DFT results

Formula, Space group, Functional, ΔHf [eV per atom]
NbPd2Se3, P21/m, r2SCAN+rVV10, -0.58